Calculated properties

the 2D heterostructure WTe2/PtS2 was studied in r2SCAN+rVV10, where its binding energy Eb equals 16.27 meV/Å², its van der Waals gap equals 3.602 angstrom and its interfacial dipole step ΔV equals -0.209 eV.
monoclinic Ga4GeO8(001) on tetragonal TeO2(100) was studied in r2SCAN+rVV10 with HSE06 band edges, where its VBO (Ga4GeO8 relative to TeO2) equals -2.81 eV and its CBO (Ga4GeO8 relative to TeO2) equals -2.68 eV.
I-42d CuGaS2(103) on I-42d CuBSe2(103) was studied in r2SCAN+rVV10 with dielectric-dependent hybrid r2SCAN band edges (remark: not checked against measurements), where its VBO (CuGaS2 relative to CuBSe2) equals -0.54 eV and its CBO (CuGaS2 relative to CuBSe2) equals -0.61 eV.
P4/mmm CoPt(001) on Fd-3m ZnAl2O4(100) was studied in r2SCAN+rVV10, where its shortest interatomic distance across the interface equals 1.87 angstrom and its interface dipole barrier equals -0.93 eV.
the Ba0.5Sr0.5Zr0.75Ti0.25O3/PbZrO3 heterojunction on Ba0.5Sr0.5Zr0.75Ti0.25O3(001) was studied in a dielectric-dependent hybrid with spin–orbit coupling, where its VBO (Ba0.5Sr0.5Zr0.75Ti0.25O3 relative to PbZrO3) equals -1.103 eV, its calculated band gap of Ba0.5Sr0.5Zr0.75Ti0.25O3 equals 4.444 eV and its calculated band gap of PbZrO3 equals 3.581 eV.
Within r2SCAN+rVV10, a TiO2(110) (P42/mnm)/tetragonal InGaSb2(100) [zincblende (110)] stack is found to have an interface separation energy of 0.72 J/m², a shortest interatomic distance across the interface of 2.25 angstrom and an interface dipole barrier of 0.46 eV.
Within r2SCAN+rVV10 with HSE06 band edges, orthorhombic Ba2ZnAs2(110) on rhombohedral YOF(0001) is found to have a VBO (Ba2ZnAs2 relative to YOF) of 4.74 eV and a CBO (Ba2ZnAs2 relative to YOF) of -0.80 eV.
Pb(111) on Ni2B(101) (CuAl2 structure) was studied in r2SCAN+rVV10, where its work of interfacial separation per unit area equals 2.29 J/m², its work of adhesion (limited to the metal's work of cohesion) equals 0.93 J/m², its Young–Dupré contact angle equals 0 degrees and its interlayer distance at the interface equals 1.82 angstrom.
Within r2SCAN, In in place of Si at the interface of SiO2 on Si(110), abrupt model (1.59×10¹⁴ per cm²) (remark: includes band bending; an idealized interface; this method failed its lab check) is found to have a ΔV_dopant (electron energy, SiO2 − Si) of 0.16 eV.
Fm-3m NdTe(100) on Fm-3m SrO(100) was studied in r2SCAN+rVV10 with HSE06 band edges (remark: this method failed a lab check: a barrier's change between two metals on one substrate; 4f levels left out), where its Schottky barrier height for electrons equals 0.76 eV and its Schottky barrier height for holes equals 4.02 eV.
Cu(111) on Sr2TiO4(001) (K2NiF4 structure) was studied in r2SCAN+rVV10 (remark: this method failed a lab check: a work of adhesion's change between two substrates), where its work of interfacial separation per unit area equals 0.99 J/m², its work of adhesion (limited to the metal's work of cohesion) equals 0.99 J/m² and its Young–Dupré contact angle equals 118 degrees.
Within r2SCAN+rVV10, an orthorhombic Pd2B(010)/anti-K2NiF4-type Ca4Bi2O(001) stack (remark: this method failed a lab check: work of separation) is found to have an interface separation energy of 1.72 J/m².